Simulation summary

an O vacancy in amorphous InGaZnO4 of low density (5.24 g/cm³), mean over sites by r²SCAN (remark: a learned potential made the glass; probably too shallow; leaves out levels buried in the valence band, so may be too shallow) => position of the filled Kohn-Sham defect state relative to the CBM, q = 0 -1.04 eV